First-principles data

1. PbGeSSe in Amm2: rev-vdW-DF2 enthalpy of formation -0.36 eV atom⁻¹
2. Ba2InNbO6 in P4/mmm: revPBE (remark: doubtful: the gap is so narrow that the bands may be inverted) harmonic mean of the directional hole effective masses 0.641 m_0
3. ScSi3 in #221: PET-OMat-S (machine-learned potential) polycrystalline longitudinal sound velocity 5.661 km s⁻¹, polycrystalline shear wave velocity 2.846 km s⁻¹, Θ_D (elastic) 380.8 K
4. Pb4SnSe5 in I4/mmm: LDA V/N 27.2 Å³/atom